compound; space group; functional; remark; mixing energy relative to RbI and CsI in the Fm-3m structure [meV atom⁻¹]
CsRbI2; P4/mmm; PBEsol0; doubtful: it includes the strain energy of another functional's geometry; 9.216